DFT results

Q: What does LAK on r2SCAN geometries give for an In atom (bonded to 5 O; 3.70 Å from the defect) at an O vacancy (charge 0; the missing O was bonded to 2 In and 2 Zn; nearest metals Zn at 1.5 Å, Zn at 1.9 Å, In at 1.9 Å, In at 2.4 Å and Ga at 3.5 Å) in InGaZnO4 (amorphous, quench rate = 270 K/ps) (remark: such values missed their lab check, which had only other elements; a learned potential made the glass)?
A: The quadrupole coupling C_Q of ¹¹⁵In is -253 MHz.